DFT results

According to HSE06 hybrid DFT, Bi substituting for As (site 5 of 7) in InGa6As7 in Cm (1 in 21) (remark: doubtful: it includes the strain energy of another functional's geometry) has an energy of substitution of 1.18 eV.
According to r2SCAN meta-GGA, Ge substituting for Mo in γ-MoC in P-6m2 (1 in 18) has an energy of substitution of 5.25 eV.
According to optB88-vdW, Ge substituting for In (site 1 of 3) in Pt3In2 in P63/mmc (1 in 16) (remark: doubtful: it includes the strain energy of another functional's geometry) has an energy of substitution of 0.51 eV.
At the rVV10 level, Cl substituting for S (site 2 of 7) in Ta3WS7Se in Cm (1 in 21) shows an energy of substitution of -0.58 eV.
At the PET-OMAD-S (machine-learned potential) level, a Cd atom occupying an Al lattice site in Co₂AlSi₂ in P3̄m1 (1 in 9) shows an energy of substitution of 2.38 eV.
At the r2SCAN meta-GGA level, a Ga atom occupying a Ge lattice site in GeSiO₄ in I4̄ (1 in 5) shows an energy of substitution of 2.39 eV.
According to r2SCAN meta-GGA, Ge substituting for As in Ti4N2AsSb in P-6m2 (1 in 4) has an energy of substitution of 0.92 eV.
According to HSE06 hybrid DFT, Se substituting for S in KInS in Cmcm (1 in 12) (remark: doubtful: it includes the strain energy of another functional's geometry) has an energy of substitution of 0.12 eV.
According to r2SCAN meta-GGA, a B atom occupying a Be lattice site in BeAg₂SnSe₄ in I4̄2m (1 in 4) has an energy of substitution of 2.18 eV.
At the DFT (PBEsol) level, In substituting for Hg in Cu2HgSiSe2Te2 in Fmm2 (1 in 4) shows an energy of substitution of 0.06 eV.
According to PET-MAD-S 1.6 (machine-learned potential), a Po atom occupying a Te lattice site (site 2 of 2) in Sn₆S₂SeTe₃ in C2/m (1 in 9) (remark: doubtful: the cells may differ in a second way, such as a distortion that only some of them made, so their differences needn't come from the stated change) has an energy of substitution of 0.05 eV.
At the r2SCAN+rVV10 level, Ga substituting for Si (4-fold site) in Sr2MgAu4Si3 in P-4m2 (1 in 12) shows an energy of substitution of -0.23 eV.
At the optB86b-vdW level, B substituting for N in BaCo2N2 in I4/mcm (1 in 12) (remark: doubtful: it includes the strain energy of another functional's geometry) shows an energy of substitution of 1.72 eV.
According to WC, an Al atom occupying a Pb lattice site (site 1 of 2) in MgPb₄S₅ in C2/m (1 in 12) (remark: doubtful: it includes the strain energy of another functional's geometry) has an energy of substitution of -0.24 eV.
At the HSE06 hybrid DFT level, a Zn atom occupying a Cd lattice site in H₂Cd₂SO₆ in C2/c (1 in 8) (remark: doubtful: it includes the strain energy of another functional's geometry) shows an energy of substitution of -0.39 eV.
According to HSE06 hybrid DFT, Sb substituting for Te (next to 2 Be and 2 Zn) in BeZn3Te4 in P-4m2 (1 in 16) (remark: doubtful: it includes the strain energy of another functional's geometry) has an energy of substitution of 1.90 eV.